Simulation summary

Compound, Symmetry, System, Functional, Share of the mode's kinetic energy (on the defect's Li), Share of the mode's kinetic energy (on an As 2.53 Å from the defect's Li), Share of the mode's kinetic energy (on an As 2.52 Å from the defect's Li), Angle of the motion from a ⟨110⟩ direction (for the defect's Li) [degrees]
zinc-blende GaAs, F-43m, "Zn on Ga's site next to interstitial Li, charge 0, C2v symmetry, local vibrational mode: the 3rd highest of 3", r2SCAN meta-GGA, 0.85, 0.05, 0.04, 8